Simulation summary

## Rb2BiNpO6 (Fm-3m, #225)
r2SCAN results
average Bader volume of Rb: 22.9 Å^3
average Bader volume of Bi: 17.3 Å^3
average Bader volume of Np: 13.1 Å^3
average Bader volume of O: 15.0 Å^3

## AuGeSb2 (I-42d, #122)
r2SCAN+rVV10 results
interband ε_2 at 3 eV: 13
interband ε_2 at 5 eV: 7.0

## ScNi9Zn2 (P4/mmm, #123)
r2SCAN results
DOS at E_F: 0.68 per eV per atom

## SrNiSn4 (Cmcm, #63)
r2SCAN results
unscreened Drude ħω_p: 4.78 eV
minimum unscreened plasma energy over polarizations: 4.59 eV
lowest bulk plasmon energy: 13.23 eV
Q_LSP (−ε′/ε″) at 633 nm: 0.67
α_s (opaque sample): 29 %
visible light transmittance of a 10 nm film: 21 %

## BaY2Si2O7F2 (P-1, #2)
r2SCAN results
EFG V_zz (Ba): -12.1 ×10²¹ V/m²
electric field gradient asymmetry η at the barium nucleus: 0.88
magnitude of C_Q(Ba): 69.2 MHz
highest zero-field quadrupole resonance frequency of the Ba nuclei: 38.8 MHz

## K2SrNpTe4 (P2/m, #10)
r2SCAN+rVV10 results
maximum spin moment within an atomic sphere: 3.30 Bohr magnetons

## La2Fe3 (P-3m1, #164)
r2SCAN+rVV10 results
maximum spin moment within an atomic sphere: 2.63 Bohr magnetons

## CaFe2O4 (Cmcm, #63)
r2SCAN+U results
closest Fe–O contact distance: 1.92 Å
closest Ca–O contact distance: 2.28 Å